ordered In$_{0.8}$Ga$_{0.2}$P$_{0.8}$As$_{0.2}$ [I-4m2] was studied in PBEsol, where its formation energy per atom equals -0.2 eV per atom. Na$_\text{Ta}$ in trirutile NiTa$_2$O$_6$ (1-in-8 replacement) was studied in PBEsol, where its total spin magnetic moment of the cell equals 4 μ_B and its maximum spin magnetic moment on a single atom equals 0.900 μ_B. Within PBEsol, S$_\text{B}$ (site 4 of 4) in TiNb$_3$B$_4$ [Pmm2] (1-in-16 replacement) is found to have an electronic density of states near the Fermi level (within about 0.4 eV) of 0.248 states/eV per atom. Va$_\text{Te}^{×}$ (site 5 of 7) in ordered Hf$_{0.25}$Zr$_{0.75}$Se$_{0.25}$Te$_{1.75}$ [Pm] (24-atom host supercell) was studied in SCAN+rVV10, where its electronic density of states near the Fermi level (within about 0.4 eV) equals 0.402 states/eV per atom. ordered Zr$_{0.5}$Ti$_{0.5}$N [I4$_1$/amd] was studied in LDA, where its electronic density of states near the Fermi level (within about 0.4 eV) equals 0.426 states/eV per atom. Within r²SCAN, Y$_5$Bi$_4$Se (110) [I4/m] (13.7 Å thick film) is found to have a calculated bandgap of 0.0 eV. Within r²SCAN, F substituting for O in MnPbTeO6 [P312] (5.56% F) (remark: not the ground state) is found to have a total spin magnetic moment of the cell of 10 μ_B and a maximum spin magnetic moment on a single atom of 3.418 μ_B. Au$_\text{Sn}$ in Ruddlesden-Popper Ba$_2$SnO$_4$ (1-in-5 replacement) was studied in MACE-MPA-0+D3(BJ) (machine-learned potential), where its energy of substitution equals 6.3 eV. TiRh$_5$Zn$_2$ (100) [I4/mmm] (3.9 Å thick film) was studied in PBEsol, where its surface energy per unit area equals 2.4 J/m². Within PBEsol, Cd substituting for Al (next to 6 Al, 6 Cu and 2 Ni) in Ir2NiCu2Al5 [Amm2] (1 in 20) is found to have an energy of substitution of 0.7 eV. RbTlCdSe$_2$ [C2/m] was studied in HSE06, where its calculated widest gap in the density of states around E$_F$ equals 2.237 eV and its calculated E$_{LUMO}$ − E$_{HOMO}$ equals 2.237 eV. Within r2SCAN+SOC, La$_\text{Ba}$ (12-fold site) in BaGe$_3$ [I4/mmm] (1-in-8 replacement) (remark: doubtful: it includes the strain energy of another functional's geometry) is found to have an energy of substitution of -0.5 eV. Within HSEsol, rutile PbO$_2$ (110) (10.6 Å thick film) is found to have an E$_{vac}$ − E$_{CBM}$ of 7.4 eV. HfZr$_2$Pt$_3$Al$_3$ [Amm2] was studied in PET-MAD-S 1.6 (machine-learned potential) (remark: doubtful: it relaxed to a cell whose proportions differ from the given one's by over 8%), where its B$_0$ equals 156 GPa. Within HSE06, Rh$_\text{Cu}$ in Au$_3$Cu [Pm-3m] (1-in-8 replacement) (remark: doubtful: it includes the strain energy of another functional's geometry) is found to have an energy of substitution of 1.0 eV. Within rev-vdW-DF2, CsIBr$_2$ (11-20) [R-3m] (9.6 Å thick film) is found to have an E$_{vac}$ − E$_{CBM}$ of 4.3 eV.